Y4SnTe2S (No. 74) | r²SCAN+rVV10 | L* (CIELAB colour): 64 | a* (CIELAB colour): -1 | yellowness (b*): 1 | C* (CIELAB color): 1
Sr2Au15Sn2 (No. 166) | r²SCAN | L* (CIELAB colour): 81 | a* (CIELAB colour): 4 | yellowness (b*): 7 | C* (CIELAB color): 8
VNi3Pd2 (No. 65) | r²SCAN | L* (CIELAB colour): 88 | a* (CIELAB colour): 0.00 | yellowness (b*): 1 | C* (CIELAB color): 1
Mg2AgAu3 (C2/m) | r²SCAN | L* (CIELAB colour): 87 | a* (CIELAB colour): 2 | yellowness (b*): 4 | C* (CIELAB color): 5
Rh3PtSn2 (Pmc21) | r²SCAN | L* (CIELAB colour): 79 | a* (CIELAB colour): 0.00 | yellowness (b*): 5 | C* (CIELAB color): 5
V2Ru3Ir3 (Pm) | r²SCAN | L* (CIELAB colour): 85 | a* (CIELAB colour): -1 | yellowness (b*): -4 | C* (CIELAB color): 4
ZrRhZn2 (Pmmn) | r²SCAN | L* (CIELAB colour): 79 | a* (CIELAB colour): -1 | yellowness (b*): 3 | C* (CIELAB color): 3
Fe5Co (No. 164) | r²SCAN | L* (CIELAB colour): 79 | a* (CIELAB colour): 0.00 | yellowness (b*): 5 | C* (CIELAB color): 5
Pd6AgAu5 (No. 65) | r²SCAN | L* (CIELAB colour): 82 | a* (CIELAB colour): 1 | yellowness (b*): 8 | C* (CIELAB color): 8
Ti2Ag (No. 139) | r²SCAN | L* (CIELAB colour): 82 | a* (CIELAB colour): -2 | yellowness (b*): 1 | C* (CIELAB color): 2
Sc3Pt4 (No. 148) | r²SCAN | L* (CIELAB colour): 77 | a* (CIELAB colour): 1 | yellowness (b*): 7 | C* (CIELAB color): 7
La2IrPd3Al4 (No. 115) | r²SCAN | L* (CIELAB colour): 81 | a* (CIELAB colour): -4 | yellowness (b*): 12 | C* (CIELAB color): 12